Calculated properties

Formula  Space group  System  Method  Remark  Result
LaCu₂Ga₃  P6/mmm  -  PET-OMat-S (machine-learned potential)  without LO-TO splitting  top zone-centre optical mode 227 cm-1
MgZnS₂  P4̄m2  +2% equibiaxial strain in (001), other strain components zero  DD-r2SCANH  -  calculated E_g^dir 4.274 eV
Cu₂ZnSiSSe₃  Cm  +1.6% isotropic strain within the (001) plane  PET-OMat-S+D3(BJ) (machine-learned potential)  -  total energy per atom referenced to zero strain 2.687 meV per atom; mean biaxial stress (tension positive) 1.302 GPa
SnGeMo₂O₈  Imm2  -  r2SCAN  not the ground state  theoretical density 6.392 g cm⁻³; mean nearest-neighbour distance 1.946 Å; cell parameter a 6.519 Å; b-axis length 6.527 Å; lattice parameter c 6.243 Å; average bond length from Sn to its 6 closest atoms 2.054 Å
Al₂SeS  Pmn2₁  -  PBEsol  -  compression modulus 31 GPa
La2InTe  Cmcm  -  HSE06  -  lowest zone-centre optic mode frequency (negative when imaginary) 37.74 cm-1
V₄AuSnC₂  P6̄m2  -  r2SCAN  -  formation energy from the elements -0.4 eV per atom
CaPb₂Br₆  C2/m  -  TASK  doubtful  orientationally averaged effective hole mass (harmonic average) 1.651 m_0